- hydroxyl-covered α-Al2O3(0001) surface bearing 15.3 bridging OH groups nm⁻², reaction O-H* + O-BCl2* → (O)2BCl* + HCl (later ligand exchange; following O-H* + BCl3 → O-BCl2* + HCl; the grafted B is bonded to one O of the surface), 1.37 nm² cell: transition-state theory on RPBE//r2SCAN+rVV10 (remark: r2SCAN+rVV10 missed its lab check on barriers) decadic logarithm of the kinetic constant for passing over the barrier, k in s⁻¹, at 100 °C 5.9, decadic logarithm of the kinetic constant for passing over the barrier, k in s⁻¹, at 200 °C 7.2, decadic logarithm of the kinetic constant for passing over the barrier, k in s⁻¹, at 300 °C 8.1, decadic logarithm of the kinetic constant for passing over the barrier, k in s⁻¹, at 400 °C 8.8
- clean Cu(111), reaction HfCp(NMe2)3 → Hf(C5H5)(NMe2)2* + NMe2* (HfCp(NMe2)3 = (cyclopentadienyl)tris(dimethylamido)hafnium) at a full inhibitor layer of 1-octanethiol (bound by OctSH → C8H17S* + ½ H2; 6.1 per nm²), 1.48 nm² cell: rev-vdW-DF2//r2SCAN+rVV10 (remark: not checked against measurements; a surface atom is drawn up, over an unknown barrier; from a constrained structure, not a true saddle; its electronic state is in doubt) apparent activation energy relative to the separated reactants 3.91 eV, transition-state energy relative to the adsorbed state 4.37 eV, inhibitor-induced shift in transition-state energy (inhibited minus uninhibited surface, each at its best site) 4.10 eV
- H-terminated Si(111) (apart from the reaction site), band of the bend of SiH bonded to three Si (2 modes per cell) at the reacting site after the step PH3(g) → PH2* + H* (at two neighbouring top atoms (bare Si and bare Si)), 1.2 nm² cell: PBEsol (remark: not checked against measurements; the product may have lower forms) out-of-plane IR intensity per cell 0.0 km/mol
- (001) face of bare monoclinic HfO2, ordered monolayer of the alcohol C18H38O (R-OH → RO* + H*, R = octadecyl, H* on a surface anion), 2.53 molecules per nm², 2 per cell: BEEF-vdW on rev-vdW-DF2 geometries (remark: this kind of calculation missed its lab check; such changes were mostly too negative) work function shift ΔΦ on coating (vacuum-level step, excluding band bending) -1.09 eV
- amorphous SiO2 capped with amorphous Al2O3, O atom (bonded to 3 Al at 1.77 to 1.88 Å; 2.3 Å from the defect's centre; 3.7 Å into the amorphous Al2O3 from the interface) at interstitial H (charge -1; 2.2 Å into the amorphous Al2O3 from the interface) in a stack: r2SCAN ΔSCF on HSE06 geometries (remark: atoms' shifts narrowly missed their lab check; one small model of the interface; includes a wider rearrangement of the stack) O 1s CLS vs. mean BE inside defect-free a-Al2O3 -0.30 eV
- one indium atom on free-standing monolayer 1H-WSe2 with a vacancy of one tungsten and all its six selenium neighbours: RPBE on r2SCAN+rVV10 geometries (remark: the same calculation in r2SCAN+rVV10 missed its lab check; the empty opening is metastable) binding energy at the most stable site, relative to the free atom (positive = bound) 4.82 eV, most favourable site energy, adatom on the perfect sheet taken as zero -4.72 eV
- a-SiO2 with a surface OH coverage of 4.1 per nm², reaction [CH3O3S]* + MoO2Cl2 → Cl* + [CH3O3S]MoO2Cl at a full inhibitor layer of methanesulfonic acid (bound by MeSO3H + OH* → CH3SO3* + H2O; 3.4 per nm²), 1.45 nm² cell: r2SCAN+rVV10 (remark: not checked against measurements; an unconfirmed saddle; one patch of a glass that a learned potential made; the slab has a lower form) apparent activation energy relative to the separated reactants 0.89 eV, transition-state energy relative to the adsorbed state 1.52 eV
- bare Ru(0001), Cl atom (in AlCl2; bonded to Al) of reacted AlCl3 (split into AlCl2 (on Ru) and Cl (on Ru)), coverage 0.99 per nm²: PBEsol ΔSCF on r2SCAN+rVV10 geometries (remark: its lab check passed, but had no case like this; other products may be lower) binding energy of the Cl 2p3/2 photoemission line (zero at the Fermi level, calibrated using one measured line) 198.35 eV
- NH2/NH-terminated β-Si3N4(0001) (6.0 and 6.0 nm⁻², respectively), etch step (*N)SiF3 + H(g) → *NH + SiF3(g) (H• breaking the last Si-N back bond, from the N side; once the site has reacted with 2 HF; the site also has a dative bond to *NH2), 1.50 nm² cell: r2SCAN+rVV10 new nitrogen–hydrogen bond length in the product 1.01 Å
- amorphous InGaZnO4 (cooled at 270 K/ps): r²SCAN (remark: a learned potential made the glass) electronic dielectric constant ε_∞ 3.99, density 5.75 g/cm³
- Hg7K2 [P-3m1, trigonal], r2SCAN structure: PBEsol + Boltzmann transport with a constant relaxation time (remark: the same calculation in r2SCAN missed its lab check on Hall coefficients for a constant mean free path) ordinary low-field Hall coefficient R_H for B ∥ a at 295 K (negative for electrons) -1.25 ×10⁻¹⁰ m³/C, ordinary weak-field Hall coefficient at 295 K with the field along the c axis (negative for electron-like carriers) 4.11 ×10⁻¹⁰ m³/C, direction-averaged ordinary low-field Hall coefficient R_H at 295 K (negative for electrons) 0.540 ×10⁻¹⁰ m³/C
- Ca2Pd2In [C2/c], r2SCAN structure, axes b < c < a: r2SCAN with spin–orbit coupling + Boltzmann transport with a constant mean free path (remark: the same calculation in r2SCAN missed its lab check; the mean Hall coefficient's sign depends on the scattering that is assumed) direction-averaged ordinary low-field Hall coefficient R_H at 295 K (negative for electrons) 1.32 ×10⁻¹⁰ m³/C